{"compound": "KP2", "space_group": "Fd-3m", "method": "r2SCAN", "average volume per atom [Å3/atom]": 20.1}
{"compound": "MgHgS2", "space_group": "R3m", "system": "-3.6% biaxial strain in the (0001) plane", "method": "LDA", "average volume per atom [Å3/atom]": 22.5}
{"compound": "tetragonal Au2PdIn", "space_group": "#123", "system": "(001)-plane biaxial strain: -3%", "method": "LDA", "average volume per atom [Å3/atom]": 16.6}
{"compound": "monoclinic ordered WSe1.5S0.5", "space_group": "#8", "system": "(100)-plane biaxial strain: +3%", "method": "optB88-vdW", "average volume per atom [Å3/atom]": 21.6}